Relaxed structures from a DFT study of Na on Ga's site at the threading edge (a-type) dislocation in GaN (P63mc)

They can include metastable forms and reference structures, such as a clean host or a free molecule. Learned potentials proposed many of the starting structures, and made any amorphous part.

The defect in the dipole's cell (Ga339N340Na), relaxed in r2SCAN:
680
Lattice="27.1054 0 -0.0001 1.511 27.6512 -0.0001 0 0 10.3674" pbc="T T T"
Ga 16.183 1.617 -0.001
Ga 19.517 1.557 -0.001
Ga 22.857 1.603 0
Ga 26.246 1.752 0.001
Ga 2.555 1.933 0
Ga 9.425 1.947 -0.001
Ga 4.122 4.733 0.001
Ga 7.865 4.754 0.001
Ga 22.719 7.031 -0.001
Ga 17.97 9.805 0
Ga 21.072 9.767 0.003
Ga 24.166 9.843 0.005
Ga 27.195 10.041 0.004
Ga 19.515 12.539 0.001
Ga 22.578 12.553 0.006
Ga 25.588 12.758 0.005
Ga 1.444 13.056 0.004
Ga 4.452 13.268 0.002
Ga 7.515 13.29 -0.001
Ga 21.033 15.247 0.006
Ga 18.047 15.421 -0.001
Ga 24.012 15.451 0.003
Ga 26.978 15.765 0.008
Ga 2.895 15.975 0.006
Ga 9.049 16.018 0.001
Ga 5.97 16.058 0.003
Ga 19.634 18.06 0.007
Ga 25.322 18.476 0.017
Ga 1.268 18.685 0.009
Ga 10.63 18.75 0
Ga 4.377 18.797 0.005
Ga 7.509 18.817 0.002
Ga 18.816 21.136 0.001
Ga 23.173 21.126 0.009
Ga 15.589 21.283 0.001
Ga 2.654 21.491 0.002
Ga 5.894 21.558 0.001
Ga 21.007 23.709 0.004
Ga 17.526 23.904 0.008
Ga 24.534 23.914 0.008
Ga 27.946 24.104 0.003
Ga 4.198 24.243 0.001
Ga 7.509 24.283 -0.001
Ga 19.336 26.5 -0.001
Ga 22.712 26.499 0.002
Ga 15.936 26.668 0.001
Ga 26.135 26.665 0.004
Ga 2.442 26.842 0.002
Ga 12.554 26.838 -0.001
Ga 5.835 26.992 -0.001
N 18.527 21.297 1.844
N 17.974 9.809 1.945
N 21.078 9.768 1.946
N 24.174 9.846 1.948
N 14.902 9.952 1.945
N 11.875 10.149 1.944
N 27.211 10.05 1.947
N 3.033 10.378 1.927
N 8.94 10.423 1.924
N 5.985 10.653 1.902
N 19.525 12.542 1.935
N 22.581 12.555 1.94
N 16.497 12.694 1.937
N 25.583 12.768 1.945
N 13.507 12.92 1.941
N 1.434 13.07 1.943
N 10.53 13.14 1.937
N 4.435 13.297 1.933
N 7.524 13.319 1.931
N 21.057 15.24 1.925
N 18.035 15.4 1.928
N 24.021 15.45 1.936
N 15.084 15.689 1.936
N 12.086 15.884 1.939
N 2.882 15.994 1.945
N 9.056 16.035 1.94
N 5.967 16.072 1.942
N 19.606 17.978 1.859
N 22.459 18.1 1.929
N 16.711 18.45 1.926
N 13.692 18.623 1.937
N 4.378 18.804 1.949
N 7.509 18.823 1.947
N 10.626 18.759 1.943
N 15.507 21.294 1.949
N 12.323 21.447 1.949
N 26.575 21.356 1.947
N 19.522 1.536 1.964
N 16.188 1.595 1.965
N 22.857 1.574 1.966
N 26.248 1.722 1.966
N 12.808 1.757 1.964
N 2.558 1.907 1.968
N 9.417 1.927 1.967
N 5.992 2.086 1.974
N 17.88 4.28 1.96
N 21.165 4.263 1.96
N 24.473 4.332 1.962
N 14.581 4.375 1.961
N 0.73 4.491 1.965
N 11.235 4.541 1.964
N 4.166 4.706 1.973
N 7.814 4.728 1.973
N 19.523 7.005 1.954
N 22.734 7.025 1.955
N 16.319 7.073 1.954
N 25.957 7.138 1.956
N 13.116 7.215 1.955
N 2.093 7.359 1.954
N 9.888 7.418 1.953
N 5.21 7.798 1.952
N 6.778 7.81 1.953
N 26.968 15.785 1.95
N 25.342 18.495 1.96
N 1.274 18.699 1.951
N 23.347 21.146 1.964
N 2.673 21.485 1.955
N 9.116 21.537 1.952
N 5.897 21.551 1.954
N 21.035 23.646 1.983
N 24.542 23.881 1.976
N 17.484 23.952 1.968
N 14.135 24.066 1.957
N 27.951 24.081 1.965
N 4.195 24.222 1.962
N 10.808 24.211 1.958
N 7.506 24.267 1.96
N 19.349 26.475 1.97
N 22.713 26.464 1.973
N 26.135 26.629 1.968
N 15.925 26.663 1.964
N 2.44 26.811 1.966
N 12.55 26.818 1.963
N 5.829 26.966 1.967
N 9.178 26.967 1.966
Na 20.111 20.009 2.364
Ga 17.848 0.683 2.592
Ga 21.19 0.676 2.593
Ga 14.461 0.842 2.593
Ga 24.582 0.822 2.594
Ga 0.887 0.999 2.595
Ga 11.081 1.006 2.593
Ga 4.308 1.169 2.592
Ga 7.679 1.172 2.591
Ga 16.213 3.443 2.592
Ga 19.518 3.384 2.592
Ga 22.829 3.422 2.593
Ga 12.874 3.595 2.592
Ga 26.185 3.562 2.593
Ga 2.483 3.749 2.597
Ga 9.495 3.771 2.596
Ga 5.995 3.966 2.597
Ga 17.904 6.123 2.592
Ga 21.133 6.105 2.593
Ga 14.681 6.219 2.591
Ga 24.374 6.172 2.593
Ga 0.53 6.328 2.593
Ga 11.444 6.381 2.59
Ga 3.819 6.53 2.593
Ga 8.173 6.556 2.594
Ga 19.516 8.843 2.594
Ga 16.397 8.915 2.594
Ga 22.649 8.861 2.597
Ga 25.76 8.972 2.599
Ga 13.319 9.059 2.594
Ga 1.702 9.184 2.6
Ga 10.289 9.251 2.596
Ga 4.61 9.554 2.591
Ga 7.377 9.573 2.59
Ga 17.973 11.642 2.591
Ga 21.054 11.595 2.595
Ga 24.136 11.672 2.6
Ga 14.94 11.797 2.591
Ga 27.155 11.89 2.597
Ga 11.945 12.003 2.59
Ga 3.008 12.198 2.595
Ga 8.973 12.245 2.591
Ga 5.988 12.409 2.593
Ga 19.501 14.361 2.582
Ga 22.578 14.36 2.603
Ga 16.491 14.532 2.586
Ga 25.589 14.591 2.6
Ga 13.527 14.773 2.586
Ga 1.438 14.898 2.598
Ga 10.531 14.974 2.59
Ga 4.447 15.1 2.597
Ga 7.508 15.123 2.594
Ga 20.991 17.027 2.592
Ga 24.025 17.232 2.6
Ga 18.08 17.25 2.561
Ga 15.152 17.544 2.578
Ga 26.937 17.616 2.605
Ga 12.126 17.723 2.587
Ga 2.86 17.815 2.598
Ga 5.953 17.893 2.594
Ga 9.057 17.859 2.591
Ga 17.077 20.286 2.554
Ga 25.129 20.326 2.59
Ga 1.122 20.521 2.594
Ga 13.881 20.455 2.578
Ga 4.309 20.63 2.592
Ga 10.701 20.59 2.585
Ga 7.508 20.652 2.59
Ga 19.103 22.931 2.583
Ga 22.87 22.958 2.613
Ga 15.77 23.118 2.571
Ga 26.313 23.174 2.596
Ga 2.562 23.315 2.592
Ga 12.439 23.277 2.583
Ga 5.866 23.385 2.59
Ga 9.148 23.371 2.588
Ga 21.021 25.554 2.589
Ga 24.462 25.73 2.592
Ga 17.583 25.755 2.595
Ga 14.204 25.898 2.588
Ga 27.884 25.915 2.594
Ga 4.168 26.063 2.592
Ga 7.507 26.11 2.59
Ga 10.838 26.051 2.589
Ga 22.534 19.714 2.802
N 17.909 6.128 4.545
N 21.127 6.112 4.546
N 14.706 6.219 4.544
N 24.349 6.179 4.546
N 0.449 6.32 4.543
N 11.53 6.367 4.541
N 3.562 6.489 4.523
N 8.435 6.512 4.522
N 19.514 8.839 4.539
N 16.4 8.905 4.537
N 22.644 8.858 4.54
N 13.338 9.043 4.536
N 25.744 8.964 4.539
N 1.663 9.165 4.535
N 10.331 9.226 4.532
N 4.538 9.54 4.503
N 7.452 9.558 4.503
N 17.966 11.627 4.531
N 21.056 11.588 4.534
N 24.144 11.665 4.538
N 14.936 11.782 4.533
N 27.16 11.878 4.538
N 11.941 11.981 4.534
N 3.004 12.193 4.527
N 8.978 12.238 4.524
N 5.988 12.374 4.513
N 19.501 14.341 4.516
N 22.594 14.358 4.533
N 16.493 14.524 4.525
N 25.593 14.592 4.538
N 13.518 14.75 4.531
N 1.444 14.89 4.537
N 10.523 14.961 4.531
N 4.452 15.085 4.531
N 7.5 15.107 4.529
N 21.057 17.003 4.511
N 18.099 17.244 4.502
N 23.995 17.282 4.527
N 15.158 17.52 4.524
N 26.919 17.611 4.546
N 12.125 17.711 4.534
N 2.853 17.808 4.541
N 5.948 17.887 4.538
N 9.051 17.851 4.536
N 17.164 20.257 4.528
N 24.92 20.301 4.542
N 13.915 20.453 4.54
N 4.29 20.635 4.548
N 10.708 20.591 4.543
N 7.502 20.656 4.545
N 15.787 23.134 4.545
N 12.442 23.294 4.549
N 9.145 23.386 4.55
N 17.844 0.706 4.559
N 21.195 0.702 4.56
N 14.466 0.86 4.557
N 24.583 0.851 4.557
N 0.885 1.027 4.559
N 11.082 1.03 4.557
N 4.311 1.202 4.562
N 7.673 1.203 4.562
N 19.518 3.399 4.553
N 22.828 3.442 4.554
N 16.214 3.459 4.553
N 12.884 3.607 4.553
N 26.177 3.582 4.554
N 2.47 3.764 4.561
N 9.509 3.781 4.561
N 5.993 4.026 4.574
N 20.305 19.868 4.633
N 21.838 19.88 4.58
N 28.17 20.521 4.551
N 19.208 22.962 4.561
N 22.856 22.962 4.58
N 26.292 23.17 4.563
N 2.551 23.33 4.555
N 5.861 23.4 4.552
N 21.03 25.589 4.566
N 17.599 25.757 4.563
N 24.464 25.758 4.56
N 14.206 25.921 4.554
N 27.879 25.938 4.558
N 4.168 26.089 4.558
N 7.504 26.132 4.555
N 10.832 26.077 4.555
Ga 4.885 7.714 5.087
Ga 7.11 7.733 5.088
Ga 18.895 21.109 5.149
Ga 16.183 1.618 5.183
Ga 19.517 1.558 5.184
Ga 22.857 1.604 5.184
Ga 12.814 1.773 5.183
Ga 26.247 1.753 5.185
Ga 2.555 1.933 5.184
Ga 9.425 1.947 5.183
Ga 5.995 2.12 5.181
Ga 17.878 4.294 5.182
Ga 21.16 4.28 5.183
Ga 14.587 4.388 5.18
Ga 24.465 4.351 5.182
Ga 0.711 4.506 5.179
Ga 11.259 4.548 5.177
Ga 4.122 4.733 5.185
Ga 7.865 4.754 5.185
Ga 19.52 7.012 5.183
Ga 22.719 7.032 5.183
Ga 16.33 7.077 5.181
Ga 25.911 7.141 5.182
Ga 13.163 7.213 5.178
Ga 1.946 7.349 5.182
Ga 10.04 7.405 5.179
Ga 17.971 9.806 5.184
Ga 21.072 9.767 5.187
Ga 24.166 9.842 5.19
Ga 14.908 9.947 5.182
Ga 27.196 10.041 5.188
Ga 11.894 10.136 5.182
Ga 3.013 10.375 5.182
Ga 8.968 10.42 5.179
Ga 5.99 10.577 5.169
Ga 19.516 12.54 5.184
Ga 22.579 12.552 5.193
Ga 16.495 12.696 5.18
Ga 25.589 12.756 5.191
Ga 13.502 12.903 5.179
Ga 1.444 13.056 5.188
Ga 10.528 13.129 5.182
Ga 4.452 13.268 5.185
Ga 7.515 13.29 5.183
Ga 21.034 15.242 5.189
Ga 18.055 15.428 5.169
Ga 24.019 15.448 5.2
Ga 15.085 15.672 5.175
Ga 26.981 15.764 5.194
Ga 12.085 15.869 5.181
Ga 2.896 15.975 5.191
Ga 9.05 16.019 5.185
Ga 5.971 16.058 5.187
Ga 19.657 18.119 5.153
Ga 22.419 18.065 5.247
Ga 16.752 18.425 5.161
Ga 25.329 18.471 5.207
Ga 13.715 18.609 5.177
Ga 1.271 18.684 5.196
Ga 10.632 18.749 5.183
Ga 4.378 18.797 5.189
Ga 7.511 18.817 5.186
Ga 23.232 21.171 5.244
Ga 15.6 21.284 5.161
Ga 26.503 21.34 5.195
Ga 12.352 21.446 5.177
Ga 2.655 21.491 5.188
Ga 9.124 21.541 5.182
Ga 5.894 21.558 5.185
Ga 21.009 23.714 5.193
Ga 17.522 23.903 5.182
Ga 24.54 23.927 5.198
Ga 14.15 24.075 5.178
Ga 27.948 24.104 5.189
Ga 4.198 24.243 5.185
Ga 10.813 24.225 5.18
Ga 7.509 24.283 5.183
Ga 19.338 26.502 5.184
Ga 22.712 26.501 5.185
Ga 15.935 26.669 5.186
Ga 26.137 26.668 5.188
Ga 2.442 26.842 5.186
Ga 12.554 26.838 5.182
Ga 5.836 26.992 5.183
Ga 9.177 26.99 5.182
N 19.52 1.534 7.148
N 16.189 1.592 7.149
N 22.857 1.575 7.15
N 26.249 1.724 7.149
N 12.813 1.751 7.148
N 17.879 4.279 7.143
N 21.164 4.264 7.144
N 24.473 4.333 7.146
N 14.582 4.374 7.144
N 0.73 4.492 7.148
N 11.237 4.539 7.148
N 19.523 7.007 7.138
N 22.734 7.027 7.139
N 16.32 7.074 7.137
N 25.956 7.141 7.14
N 13.117 7.215 7.138
N 2.092 7.359 7.138
N 9.889 7.417 7.137
N 5.21 7.797 7.136
N 6.779 7.809 7.137
N 17.976 9.813 7.128
N 21.077 9.774 7.13
N 24.171 9.853 7.132
N 14.904 9.955 7.129
N 11.875 10.149 7.128
N 27.211 10.052 7.131
N 3.033 10.377 7.111
N 8.94 10.423 7.108
N 5.986 10.653 7.086
N 19.526 12.555 7.119
N 22.575 12.574 7.126
N 16.502 12.703 7.121
N 25.582 12.773 7.13
N 13.508 12.919 7.124
N 1.434 13.069 7.126
N 10.531 13.14 7.121
N 4.436 13.296 7.117
N 7.524 13.318 7.115
N 21.039 15.282 7.106
N 18.048 15.421 7.102
N 24.022 15.471 7.129
N 15.085 15.688 7.119
N 26.971 15.784 7.134
N 12.088 15.884 7.123
N 2.883 15.992 7.129
N 9.057 16.035 7.124
N 5.968 16.072 7.126
N 19.575 18.1 7.086
N 22.489 18.13 7.132
N 16.695 18.442 7.1
N 25.359 18.498 7.141
N 13.688 18.625 7.12
N 1.281 18.696 7.135
N 4.38 18.803 7.133
N 7.51 18.823 7.13
N 10.624 18.76 7.127
N 18.597 21.159 7.096
N 15.495 21.304 7.114
N 26.571 21.339 7.143
N 12.319 21.449 7.131
N 2.674 21.484 7.14
N 9.115 21.538 7.135
N 5.897 21.551 7.138
N 17.508 23.894 7.145
N 14.137 24.065 7.14
N 27.951 24.08 7.149
N 4.196 24.222 7.146
N 10.808 24.211 7.142
N 7.506 24.268 7.144
N 15.935 26.644 7.149
N 2.44 26.812 7.149
N 12.552 26.816 7.146
N 9.178 26.967 7.149
N 2.558 1.908 7.152
N 9.418 1.927 7.151
N 5.992 2.086 7.158
N 4.166 4.706 7.157
N 7.815 4.728 7.157
N 23.464 21.177 7.152
N 21.039 23.647 7.165
N 24.552 23.902 7.161
N 19.349 26.466 7.154
N 22.714 26.465 7.156
N 26.138 26.636 7.152
N 5.829 26.966 7.151
Ga 19.896 19.923 7.683
Ga 22.123 19.959 7.71
Ga 16.986 20.264 7.748
Ga 17.846 0.678 7.776
Ga 21.189 0.676 7.776
Ga 14.467 0.831 7.776
Ga 24.583 0.825 7.778
Ga 0.887 1 7.778
Ga 11.082 1.004 7.777
Ga 4.308 1.17 7.775
Ga 7.68 1.172 7.774
Ga 16.213 3.441 7.775
Ga 19.517 3.382 7.776
Ga 22.829 3.423 7.777
Ga 12.877 3.591 7.776
Ga 26.185 3.563 7.777
Ga 2.483 3.749 7.781
Ga 9.496 3.77 7.78
Ga 5.995 3.966 7.781
Ga 17.905 6.123 7.776
Ga 21.133 6.106 7.777
Ga 14.682 6.219 7.775
Ga 24.373 6.174 7.777
Ga 0.53 6.329 7.776
Ga 11.446 6.38 7.774
Ga 3.819 6.531 7.777
Ga 8.173 6.555 7.777
Ga 19.516 8.846 7.778
Ga 16.398 8.916 7.777
Ga 22.648 8.864 7.781
Ga 25.758 8.976 7.783
Ga 13.321 9.06 7.778
Ga 1.701 9.184 7.783
Ga 10.29 9.25 7.779
Ga 4.611 9.554 7.775
Ga 7.378 9.573 7.773
Ga 17.975 11.646 7.775
Ga 21.054 11.602 7.779
Ga 24.131 11.682 7.783
Ga 14.943 11.801 7.774
Ga 27.153 11.892 7.781
Ga 11.946 12.002 7.774
Ga 3.008 12.197 7.779
Ga 8.973 12.245 7.775
Ga 5.988 12.409 7.777
Ga 19.505 14.372 7.774
Ga 22.57 14.388 7.782
Ga 16.499 14.539 7.767
Ga 25.583 14.6 7.783
Ga 13.527 14.77 7.77
Ga 1.439 14.897 7.782
Ga 10.532 14.973 7.774
Ga 4.448 15.1 7.781
Ga 7.509 15.123 7.778
Ga 21.02 17.078 7.762
Ga 18.052 17.244 7.751
Ga 24.013 17.281 7.797
Ga 15.138 17.537 7.764
Ga 26.937 17.617 7.786
Ga 12.122 17.723 7.771
Ga 2.862 17.814 7.782
Ga 5.954 17.893 7.778
Ga 9.057 17.859 7.775
Ga 25.077 20.312 7.797
Ga 13.868 20.457 7.762
Ga 28.222 20.519 7.776
Ga 4.308 20.63 7.776
Ga 10.698 20.59 7.769
Ga 7.508 20.652 7.773
Ga 19.148 22.914 7.766
Ga 22.891 22.946 7.791
Ga 15.764 23.117 7.764
Ga 26.311 23.163 7.774
Ga 2.561 23.313 7.775
Ga 12.437 23.278 7.767
Ga 5.866 23.385 7.774
Ga 9.147 23.372 7.771
Ga 21.025 25.551 7.775
Ga 17.593 25.722 7.774
Ga 24.467 25.737 7.78
Ga 14.205 25.896 7.773
Ga 27.883 25.914 7.777
Ga 4.167 26.062 7.776
Ga 7.507 26.11 7.774
Ga 10.838 26.051 7.773
N 17.843 0.705 9.742
N 21.195 0.701 9.744
N 24.582 0.85 9.742
N 14.466 0.859 9.739
N 0.885 1.028 9.742
N 11.082 1.03 9.741
N 4.311 1.202 9.746
N 7.673 1.203 9.745
N 19.518 3.399 9.737
N 22.828 3.442 9.737
N 16.214 3.458 9.736
N 12.884 3.607 9.736
N 26.177 3.582 9.738
N 2.47 3.764 9.745
N 9.509 3.781 9.745
N 17.909 6.127 9.729
N 21.127 6.112 9.73
N 14.706 6.218 9.727
N 24.349 6.178 9.73
N 0.449 6.32 9.726
N 11.53 6.367 9.725
N 3.562 6.489 9.706
N 8.435 6.512 9.706
N 19.514 8.839 9.722
N 16.4 8.905 9.721
N 22.644 8.858 9.724
N 13.337 9.043 9.719
N 25.744 8.964 9.722
N 1.663 9.165 9.718
N 10.331 9.226 9.716
N 4.538 9.54 9.687
N 7.452 9.558 9.687
N 17.966 11.627 9.714
N 21.056 11.587 9.717
N 24.143 11.666 9.72
N 14.935 11.78 9.715
N 27.159 11.879 9.722
N 11.941 11.98 9.717
N 3.003 12.194 9.711
N 8.978 12.238 9.707
N 5.988 12.374 9.697
N 19.498 14.342 9.704
N 22.589 14.358 9.711
N 16.49 14.52 9.705
N 25.591 14.593 9.722
N 13.516 14.748 9.715
N 1.442 14.89 9.722
N 10.522 14.961 9.715
N 4.451 15.085 9.715
N 7.499 15.106 9.713
N 21.048 16.997 9.668
N 18.072 17.229 9.671
N 23.986 17.286 9.729
N 15.149 17.517 9.709
N 26.915 17.612 9.731
N 12.122 17.711 9.718
N 2.852 17.808 9.726
N 5.947 17.887 9.722
N 9.049 17.85 9.72
N 17.124 20.244 9.697
N 13.909 20.454 9.723
N 28.172 20.522 9.736
N 4.29 20.635 9.732
N 10.705 20.591 9.727
N 7.502 20.656 9.729
N 19.212 22.967 9.722
N 15.786 23.131 9.734
N 26.292 23.173 9.743
N 2.551 23.33 9.739
N 12.44 23.294 9.732
N 5.86 23.4 9.736
N 9.144 23.386 9.733
N 17.599 25.752 9.74
N 24.463 25.753 9.748
N 14.206 25.921 9.738
N 27.879 25.939 9.742
N 4.168 26.089 9.741
N 7.504 26.132 9.739
N 10.832 26.077 9.739
N 5.993 4.026 9.757
N 20.228 19.853 9.756
N 21.797 19.867 9.762
N 24.921 20.307 9.759
N 22.854 22.952 9.765
N 21.031 25.588 9.752
Ga 4.884 7.715 10.271
Ga 7.11 7.733 10.271
Ga 12.815 1.773 10.366
Ga 5.995 2.12 10.364
Ga 17.878 4.294 10.365
Ga 21.16 4.28 10.366
Ga 14.587 4.388 10.363
Ga 24.465 4.351 10.365
Ga 0.711 4.506 10.363
Ga 11.259 4.548 10.361
Ga 19.519 7.011 10.366
Ga 16.33 7.076 10.364
Ga 25.911 7.141 10.365
Ga 13.163 7.213 10.361
Ga 1.946 7.349 10.365
Ga 10.04 7.405 10.363
Ga 14.908 9.946 10.366
Ga 11.894 10.135 10.366
Ga 3.012 10.375 10.366
Ga 8.968 10.42 10.362
Ga 5.989 10.577 10.352
Ga 16.493 12.693 10.364
Ga 13.502 12.901 10.364
Ga 10.528 13.129 10.365
Ga 15.082 15.669 10.36
Ga 12.084 15.868 10.365
Ga 22.395 18.11 10.358
Ga 16.742 18.418 10.358
Ga 13.71 18.61 10.363
Ga 26.498 21.341 10.359
Ga 12.348 21.447 10.363
Ga 9.123 21.542 10.366
Ga 14.149 24.075 10.364
Ga 10.813 24.226 10.365
Ga 9.177 26.99 10.366
